Calculated properties

| compound | space group | case | experiment | theory | remark | result |
|---|---|---|---|---|---|---|
| hcp rhenium | - | (11-20) slab, 6.9 Å film | work function = 5.08 eV (single crystal, (11-20) face, clean surface, field emission) | r2SCAN+SOC | - | work function 4.71 eV |
| Mo4SSe7 | P3m1 | neutral vacancy on the molybdenum sublattice (site 2 of 4), 36-atom cell, from the pure elements | - | PET-OMat-S (machine-learned potential) | doubtful: it includes the strain energy of another functional's geometry | formation energy 4.64 eV |
| galena (lead sulphide) | - | (001) slab, 8.8 Å film | PbS (Fm-3m): electron affinity = 4.6 eV (300 K) | DFT-LDA | - | electron affinity 3.79 eV |
| Pt3In2 | P63/mmc | (0001) slab, 6.9 Å film | - | r²SCAN | doubtful | density of states within about 0.2 eV of the Fermi level 0.374 states/eV per atom |
| Si2CGe | R3m | (11-20) slab, 5.1 Å film | - | GGA-PBE | - | surface energy 0.63 J/m² |
| CuFeCl4 | C2/m | freestanding sheet, 1 layer | - | DFT-LDA | - | work function 6.21 eV |
| Na4Ta3NbO12 | Im-3m | - | - | SevenNet-0 (machine-learned potential) | - | formation energy -2.61 eV per atom |
| TiO2 | Fd-3m | neutral O vacancy, 24-atom cell, O-rich | - | DFT-LDA | doubtful: it includes the strain energy of another functional's geometry | formation energy 6.74 eV |
| MnFe6 | C2/m | - | - | GGA-PBEsol | doubtful | formation energy 0.06 eV per atom |
| Cd5S4Se | Imm2 | (100) slab, 6.2 Å film | - | r²SCAN | - | electron affinity 3.96 eV |
| C15b Laves phase CaMgNi4 | - | copper-for-nickel substitution, 1 in 16 | - | GGA-PBEsol | - | lattice constant a 6.923 Å; mean distance from the doped site to its 6 nearest neighbours 2.469 Å; change in volume per atom 0.620 % |
| ZrTiO4 | P21 | (001) surface, 5.1 Å film | - | GGA-PBE | - | surface energy 2.04 J/m² |